Simulation summary

Compound, Space group, System, Method, Remark, Result
Zr5Se6Te4, P-3m1, +1% biaxial strain in the (0001) plane, rVV10, -, mean density of states in a window of roughly ±0.4 eV centred on EF 0.304 states/eV per atom; strain energy per atom 1.752 meV/atom; direction-averaged in-plane stress σip (positive for tension) 0.919 GPa
Cu5AuSn2, Amm2, -0.75% biaxial strain in the (001) plane, DFT (r2SCAN), -, V/N 15 Å3/atom
manganese(II) telluride (MnTe), P42/mnm, -, TASK, not the ground state, magnetic moment per atom 2.5 Bohr magnetons per atom
YMn2B6, Immm, -, DFT (r2SCAN), -, enthalpy of formation -0.5 eV/atom
Ga2S2Te, Immm, -, DFT (r2SCAN), -, mean density of states in a window of roughly ±0.2 eV centred on EF 0.204 states/eV per atom
In3Ga3PSb5, Pm, -, r2SCAN+D4, doubtful: the gap is so narrow that the bands may be crossed or inverted, calculated energy gap 0.1 eV
Ag7Cu, Fm-3m, -, DFT (r2SCAN), -, enthalpy of formation 0.0 eV/atom
TiMn2P2, I4/mmm, -, RPA@r2SCAN, doubtful: it includes the strain energy of another functional's geometry, enthalpy of formation -0.6 eV/atom
Ta3ReS6Se2, Imm2, +3% biaxial strain in the (010) plane, mTASK, -, mean density of states in a window of roughly ±0.4 eV centred on EF 0.355 states/eV per atom
MoPd12, Im-3, -, DFT (PBEsol), -, ν (Hill average) 0.364; polycrystalline longitudinal sound velocity 4.798 km s⁻¹; aggregate shear-wave velocity VS 2.220 km s⁻¹; θD from elastic constants 301.2 K
Al3PSeS2, Cm, -, rev-vdW-DF2, -, V/N 23 Å3/atom
In3Al2As2Sb3, R3m, -, DFT (PBEsol), without LO-TO splitting, ω_max(Γ) 306 cm^-1